Calculated properties

When Mg2La3In (P4/mmm) is calculated with HISS, the density of states within about 0.2 eV of the Fermi level is 0.957 states/eV per atom.